Computed values

| Crystal | Functional | Work of separation W<sub>sep</sub> [J m-2] | Minimum interfacial distance [Å] | Interface dipole [eV] |
|---|---|---|---|---|
| cubic SrF<sub>2</sub>(111) deposited on monoclinic HfS<sub>3</sub>(001) | r2SCAN+rVV10 | 0.300 | 3.14 | 0.134 |
| 4H SiC(0001)A deposited on cubic BP(111)B | r2SCAN+rVV10 | 5.59 | 1.74 | -0.679 |
| cubic Ge(111) deposited on cubic ZrO<sub>2</sub>(111) | r2SCAN+rVV10 | 0.768 | 1.92 | 1.04 |
| cubic SrF<sub>2</sub>(110) deposited on orthorhombic Si<sub>2</sub>CN<sub>4</sub>(100) | r2SCAN+rVV10 | 0.985 | 1.64 | -1.69 |